Q: What does HSE give for rhombohedral AgPd₂RhSc₄(101̄0) (R3̄m) (4.0 Å thick) (remark: doubtful: it includes the strain energy of another functional's geometry)?
A: The E_surf is 1.4 J/m2.

Task: estimate the SevenNet-0+D3(BJ) (machine-learned potential) result for lanthanum at the yttrium position (La_Y) in a sheet of YI₃ (substituted fraction x = 1/8).
Answer: energy of substitution -0.3 eV

Task: estimate the GGA-PBEsol result for cubic AgPdY₂ (Fm3̄m).
Answer: formation enthalpy -0.6 eV/atom

Task: estimate the HSE result for IrRh3 (Pm-3m) (remark: doubtful: it includes the strain energy of another functional's geometry).
Answer: formation enthalpy 0.0 eV/atom

Task: estimate the r2SCAN-L result for rhombohedral NbHf₄CN₄ (R3m).
Answer: density of states within about 0.4 eV of the Fermi energy 0.327 states/eV per atom

Q: What does r2SCAN+rVV10 give for thortveitite-type Mn₂As₂O₇(110) (5.2 Å thick) (remark: not the ground state)?
A: The net magnetization is 0.9 μB/atom.

Q: What does r²SCAN give for tetragonal Ga₂RhSc₃ (P4/mmm)?
A: The a-axis lattice constant is 3.310 Å and the length of lattice vector c is 9.833 Å.

Q: What does HSE03 give for a neutral silver-site vacancy (V_Ag) in rhombohedral AgPd₄ (R3̄m) (35-site supercell)?
A: The density of states within about 0.4 eV of the Fermi energy is 1.133 states/eV per atom.